Calculated properties

GGA-PBEsol run on Mg4CuTl (I422) finished: electronic DOS in a window of about ±0.2 eV centered on the Fermi energy = 0.391 states/eV per atom
HSE run on Pt6AuAs (platinum gold arsenide) (Fm-3m, no. 225), constrained to the Pt6AuSb lattice finished: electronic DOS in a window of about ±0.2 eV centered on the Fermi energy = 0.704 states/eV per atom